First-principles data

Formula  Space group  Case  Theory  Magnetization M [μB per atom]
ScCoFeGe$_2$(100) surface  No. 119  7.7 Å slab  r2SCAN  0.73
MnCu2Al Heusler alloy  Fm-3m  (110) surface, 8.3 Å film  r2SCAN  1.04